Computed values

## tetragonal LaRh2Si2N in I4/mmm, no. 139
HSE results
elastic constant C33: 362.7 GPa
elastic constant C44: 76.09 GPa
Poisson's ratio (Hill average): 0.300
longitudinal speed of sound in a polycrystal: 6.345 km/s
transverse speed of sound in a polycrystal: 3.390 km/s
elastic Debye temperature: 450.6 K

## hexagonal Lu2TeSeH2 in P-6m2, no. 187, SL with (m, n) = (1, 1)
LDA results
elastic constant C33: 195.0 GPa
elastic constant C44: 84.09 GPa
Poisson's ratio (Hill average): 0.185
longitudinal speed of sound in a polycrystal: 4.451 km/s
transverse speed of sound in a polycrystal: 2.767 km/s
elastic Debye temperature: 362.8 K

## tetragonal Y2AuIn in P4/mmm, no. 123
GGA-PBEsol results
elastic constant C33: 104.6 GPa
elastic constant C44: 41.90 GPa
Drude plasma energy (mean over directions): 4.154 eV
Drude plasma energy (in the basal plane): 3.881 eV
Drude plasma energy (along c): 4.653 eV
resistivity times mean free path, ρλ (mean over directions): 15.93 10⁻¹⁶ Ω m²

## tetragonal Pd2Ni2GeSi in P4mm, no. 99
GGA-PBEsol results
elastic constant C33: 337.6 GPa
elastic constant C44: 70.42 GPa
Poisson's ratio (Hill average): 0.348
longitudinal speed of sound in a polycrystal: 5.540 km/s
transverse speed of sound in a polycrystal: 2.676 km/s
elastic Debye temperature: 382.4 K

## tetragonal Zr2N2O in I4/mmm, no. 139
HSE results
elastic constant C33: 285.6 GPa
elastic constant C44: 19.94 GPa
Poisson's ratio (Hill average): 0.377
longitudinal speed of sound in a polycrystal: 7.158 km/s
transverse speed of sound in a polycrystal: 3.179 km/s
elastic Debye temperature: 410.5 K

## hexagonal TiNbWN3 in P-6, no. 174
GGA-PBEsol results
elastic constant C33: 860.8 GPa
elastic constant C44: 250.3 GPa
Poisson's ratio (Hill average): 0.206
longitudinal speed of sound in a polycrystal: 8.240 km/s
transverse speed of sound in a polycrystal: 5.014 km/s
elastic Debye temperature: 765.6 K

## hexagonal TaSiC2 in P6_3mc, no. 186
GGA-PBEsol results
elastic constant C33: 412.5 GPa
elastic constant C44: 55.43 GPa
Poisson's ratio (Hill average): 0.300
longitudinal speed of sound in a polycrystal: 6.520 km/s
transverse speed of sound in a polycrystal: 3.484 km/s
elastic Debye temperature: 504.0 K

## trigonal Sc2AgGa3 in P3m1, no. 156
GGA-PBEsol results
elastic constant C33: 132.0 GPa
elastic constant C44: 66.48 GPa
Drude plasma energy (mean over directions): 2.702 eV
Drude plasma energy (in the basal plane): 3.038 eV
Drude plasma energy (along c): 1.855 eV
resistivity times mean free path, ρλ (mean over directions): 30.55 10⁻¹⁶ Ω m²